Calculated properties

zinc-blende ZnSe (F-43m), Fe on Zn's site, in its lowest form at each charge by HSE (remark: a doubtful electronic state; it may have changed its form; not checked against measurements) -> (+1/0) charge transition level above the VBM at +2% biaxial strain in the (001) plane 0.216 eV
α-quartz SiO<sub>2</sub>(10-10) with 7.6 vicinal SiOH/nm², band of the Si-O stretch of O bonded to Hf and Si (mixed with the bend of OH bonded to Hf and Si; one mode per cell) at the reacting site after the step O-H* + HfCl4 → O-HfCl3* + HCl, cell covering 1.3 square nanometres by GGA-PBEsol (remark: the product may have lower forms) -> bond length averaged over the stretching bonds 1.606 angstrom